Calculated properties

formula  system  functional  remark  ¹⁷O quadrupolar coupling constant C_Q [MHz]
low-density a-InGaZnO4 model with ρ = 5.24 g·cm⁻³  O atom (bonded to 1 In, 1 Ga and 1 Zn; 3.82 Å from the defect) at interstitial H (charge -1; as H on metal; nearest metals Ga at 1.5 Å, Zn at 2.7 Å, Ga at 2.8 Å, Ga at 3.0 Å and In at 3.0 Å)  LAK on r²SCAN geometries  such values missed their lab check; a learned potential made the glass; usually not the lowest form at this charge  5.92